formula	symmetry	case	theory	remark	result
gaseous NbBr4⁺	-	singlet, cation of: niobium tetrabromide	ωB97X-D3(BJ)	-	center-to-ligand Nb-Br separation 2.328 Å; smallest angle between two Nb–Br bonds at the same Nb atom 109 deg; max. bond angle Br-Nb-Br 110 deg
elementary step MoO₂Cl₂* → MoO₂Cl* + Cl* on the Si termination of tetragonal MoSi₂(112) at 12.1 nm⁻² O precoverage	-	1.24 nm² surface supercell	optB88-vdW//rev-vdW-DF2	the same calculation in rev-vdW-DF2 missed its lab check on clean surfaces' barriers; the surface itself rearranges; the layer rearranges into a higher form than its reference, and a lower one may exist; the layer has a lower arrangement that the search missed; the saddle has no imaginary mode on a rigid slab; may include a further rebuilding of the surface; DFT didn't follow the whole path	E_a of the reverse step, with the products adsorbed apart as the reference 2.01 eV
gas-phase DEA reaction Nb(SiH₃)Cl₄ + e⁻ → Nb(SiH₃)Cl₃⁻ + Cl	-	-	B2GP-PLYP-D3(BJ)//ωB97X-D3(BJ)	not checked against measurements	0 K thermochemical limit for the reaction 0.96 eV
gas-phase reaction SiH2(NHtBu)2 + HF → SiH2F(NHtBu) + tBuNH2	-	-	PBE0-D3(BJ)	not checked against measurements; the barrier from the reactants' complex may be much higher	one-step enthalpic barrier at 298 K, measured from the isolated reactants -1.8 kJ mol⁻¹; entropy of the transition state relative to the separated reactants at 298 K and 1 bar, single step -149 J/(mol K)
methylated a-SiO₂ (SiOCH model) with 2.8 Si-CH₃ and 1.4 OH per nm²	-	(1-ethyl-1,4-cyclohexadiene)(ethylbenzene)ruthenium adsorbed on a full inhibitor layer of bis(dimethylamino)dimethylsilane (bound by SiMe2(NMe2)2 + H* → SiC4H12N* + C2H7N; 0.7 per nm²), 1.45 nm² surface unit cell	transition-state theory on HSE06-D3(BJ)//r²SCAN+rVV10	not checked against measurements; one patch of a glass that a learned potential made; the slab may have a lower form; with estimated vibrations	base-10 logarithm of the rate constant for desorption of the intact molecule in s⁻¹ at 150 °C 10.9; base-10 logarithm of the rate constant for desorption of the intact molecule in s⁻¹ at 250 °C 12.5
hexagonal SiC (4H, P6₃mc) containing 3.8×10²⁰ Al atoms/cm³ in place of 0.781% of the Si atoms	-	charge-neutral periodic doping, hexagonal site bonded to 4 carbon atoms, cell fixed to the undoped r2SCAN lattice, dopant site symmetry 3m, no spin-orbit interaction	LAK on r²SCAN geometries	not checked against measurements; another form is close in energy, and other methods may prefer it; the mass is rough, as the band is strongly mixed	Fermi-surface band velocity as a fraction of the undoped band's, corrected for folding by the dopant superlattice 0.95
formation of Ti(CH₃)* and CH₂* from Ti(CH₂)(CH₃)* on (021)-oriented C49-TiSi₂ with silicon termination (axis convention a < c < b)	-	-	harmonic transition-state theory on r²SCAN+rVV10//rev-vdW-DF2	the same calculation in rev-vdW-DF2 missed its lab check on barriers	log10 k_f(200 °C) in s⁻¹ 2.8; log10 k_f(300 °C) in s⁻¹ 4.5; log10 k_f(400 °C) in s⁻¹ 5.8; log10 of the reverse rate coefficient in s⁻¹ per surface site at 300 °C, for unit coverages of the reacting species 6.3
Si dangling bond back-bonded to one Ge, one O and one Si near the interface of HfO₂/SiO₂ on Si₀.₇₅Ge₀.₂₅(001) pseudomorphically strained to Si	-	0.6 Å into the Si0.75Ge0.25 from interface 1, the upper (001) face of Si0.75Ge0.25 against SiO2, total charge 0, reaction: Si• + HF → Si-F + H	r²SCAN+rVV10	one path at one site in one model; the released atom ends up bonded, not free; the reactants have a lower arrangement; not checked against measurements	E_TS − E_IS 0.94 eV; ΔE = E_final − E_initial -0.89 eV
elementary step C₂H₂* → CHC* + H* on NiSi(111) (Ni/Si termination, Si precoverage 13.0 nm⁻²)	-	1.16 nm² surface supercell	RPBE//rev-vdW-DF2	-	E_a from the adsorbed reactant 1.70 eV; E_a of the reverse step, with the products adsorbed apart as the reference 1.14 eV; transition-state energy relative to the gas-phase reactant -0.04 eV; E_TS(covered) − E_TS(clean), both relative to the gas phase 0.14 eV
the reaction H2* → 2 H* on Al/Co-terminated CoAl(110)	-	-	harmonic transition-state theory on RPBE//rev-vdW-DF2	it probably has a faster way to split; the saddle is mainly another motion than the bond's breaking	log10 k_f(200 °C) in s⁻¹ 9.6; log10 k_f(300 °C) in s⁻¹ 9.9; log10 k_f(400 °C) in s⁻¹ 10.0; log10 of the reverse rate coefficient in s⁻¹ per surface site at 300 °C, for unit coverages of the reacting species 2.1; log10 of the probability of reaction per surface impingement from the gas at 300 °C -2.1
titanium diboride	P6/mmm	Si substitutional on Ti (Si_Ti), element-rich limits at μ_i = μ_i(pure element) or where a vacancy formation energy reaches zero, other compounds neglected	r2SCAN meta-GGA	not checked against measurements; may not be converged with the cell's size	defect formation energy of dissolved Si, Ti-rich chemical potentials, bulk Si reference 6.37 eV; defect formation energy of dissolved Si, B-rich chemical potentials, bulk Si reference 3.00 eV
amorphous InGaZnO_x (In/Ga/Zn molar ratio 2/2/1)	-	O atom (bonded to 1 In, 1 Ga and 1 Zn at 1.82 to 2.11 Å), defect-free, melt-quenched sample 6	r2SCAN meta-GGA	such values missed their lab check; a learned potential made the glass	oxygen-17 quadrupolar coupling C_Q -3.15 MHz; quadrupole asymmetry parameter η 0.34
Ru(cyclo[CH2CHCHCHCHCH])(PhEt) adsorbed on Ru(0001)	-	PhEt: ethylbenzene	RPBE//rev-vdW-DF2	the same calculation in rev-vdW-DF2 missed its lab check	E_f [reference phases: Ru(s), CH₄(g), H₂(g)] 16.86 eV
amorphous InGaZnO_x (In/Ga/Zn molar ratio 2/1/2)	-	O atom (bonded to 1 In, 1 Ga and 1 Zn at 1.92 to 2.04 Å), defect-free, melt-quenched sample 2	r2SCAN meta-GGA	such values missed their lab check; a learned potential made the glass	oxygen-17 quadrupolar coupling C_Q 2.93 MHz; quadrupole asymmetry parameter η 0.89
gas-phase ion-pair formation e⁻ + n-C4F9 → 1-C4F8⁺ + F⁻ + e⁻	-	parent molecule: nonafluorobutyl radical	PBE0-D3(BJ)//ωB97X-D3(BJ)	not checked against measurements	0 K thermochemical limit for the reaction 9.38 eV
dissociation of an isolated IrF₂Cl molecule into IrFCl and F⁻ upon capture of a free electron	-	-	r²SCAN-D4//ωB97X-D3(BJ)	not checked against measurements	0 K thermochemical limit for the reaction 0.26 eV
cobalt disilicide	Fm3̄m	freestanding 0.75-nm-thick (110)-oriented thin film, 4 atomic planes, ordered array of 5 H adatoms per nm² on the upper surface, at 300 K, current flow in the [11̄0] direction	r2SCAN meta-GGA	not checked against measurements	Sharvin conductance per unit width with E_F shifted by -0.2 eV 6.24 G₀/nm; Sharvin conductance per unit width with E_F shifted by -0.1 eV 6.85 G₀/nm; Sharvin conductance per unit width with E_F shifted by +0.1 eV 6.12 G₀/nm; Sharvin conductance per unit width with E_F shifted by +0.2 eV 4.77 G₀/nm
gaseous SeCl(NCO)	-	name: chloro(isocyanato)selenium	binary-encounter-Bethe (BEB) theory on Hartree-Fock orbitals with an ωB97M-V threshold	not checked against measurements	electron-impact ionization rate constant (Maxwellian EEDF, T_e = 2 eV) 2.8e-16 m³/s; electron-impact ionization rate constant (Maxwellian EEDF, T_e = 3 eV) 2.1e-15 m³/s; electron-impact ionization rate constant (Maxwellian EEDF, T_e = 5 eV) 1.3e-14 m³/s; electron-impact ionization rate constant (Maxwellian EEDF, T_e = 10 eV) 6.9e-14 m³/s
the gas-phase reaction SiCl3(CH2CH2CH3) + Si(CH3)(OSiH3)3 → SiCl2(CH3)(CH2CH2CH3) + SiCl(OSiH3)3	-	second reactant: a molecular model of a methyl; surface modeled: a low-k organosilicate	transition-state theory with Eckart tunneling on ωB97M-V//ωB97X-D3(BJ)	not checked against measurements	log10(k_∞/cm³ molecule⁻¹ s⁻¹) at 100 °C -55.2; log10(k_∞/cm³ molecule⁻¹ s⁻¹) at 200 °C -47.2; log10(k_∞/cm³ molecule⁻¹ s⁻¹) at 300 °C -41.9; log10(k_∞/cm³ molecule⁻¹ s⁻¹) at 400 °C -38.2
bare Mo(110) surface	-	surface Mo atom (bonded to 10 Mo, and to C of the adsorbate; level with the adsorbate-free surface's top heavy atom) beside intact adsorbed 1,2,4-triazole, coverage 0.89 × 10¹⁴ cm⁻²	r²SCAN+rVV10	-	shortest Mo–Mo bond 2.66 Å; d_max(Mo–Mo) 3.16 Å; Mo–C(ads) bond length 2.42 Å
V_O near the SiO₂/Si(001) interface	-	0.0 Å into the Si from interface 1, total charge 0, reaction: Si-Si + HF → Si-F + H-Si	HSE06 hybrid DFT	one path at one site in one model; an end point may not be fully relaxed; the reactants have a lower arrangement; not checked against measurements	E_IS − E(site⁰) − E(HF, gas) 0.12 eV
gas-phase reaction GaH2(tBu) → GaH + isobutane	-	-	CCSD(T)//PBE0-D3(BJ)	not checked against measurements	reaction enthalpy change, ΔH_rxn (298 K) 29.4 kJ mol⁻¹
the gas-phase reaction TiMe4 + NH3 → TiMe3(NH2) + CH4	-	-	ωB97M(2)//PBE0-D3(BJ)	not checked against measurements	reaction enthalpy change, ΔH_rxn (298 K) -115.6 kJ mol⁻¹
gas-phase dissociative ionization e⁻ + Co(CO)2(NO)(CNMe) → Co(CO)2(CNMe)⁺ + NO + 2 e⁻	-	CNMe: methyl isocyanide	B2GP-PLYP-D3(BJ)//ωB97X-D3(BJ)	not checked against measurements	0 K thermochemical limit for the reaction 7.78 eV